Formula & Space group & Method & Remark & Formation energy [eV/atom] \\
\hline
ZnAu6Sc & P4/mmm & SevenNet-l3i5 (machine-learned potential) & - & -0.35 \\
PbZrBa2O6 & P4/mmm & LDA & doubtful: it includes the strain energy of another functional's geometry & -2.85 \\
Sn2Pb3MgSe6 & P3m1 & HSE06 & - & -0.65 \\
Cd3Se2Te & P2/m & PET-OMAD-S (machine-learned potential) & - & -0.38 \\
Pt9Pd3Sc2Mg2 & Fmm2 & r2SCAN+SOC & doubtful: it includes the strain energy of another functional's geometry & -0.81 \\
Al2Co5Ir & Amm2 & MACE-MPA-0 (machine-learned potential) & - & -0.26 \\
Al5AsSe4 & Immm & r²SCAN & - & -0.45 \\
Sn3HfSe8 & P-3m1 & r2SCAN+D3(BJ) & - & -0.68 \\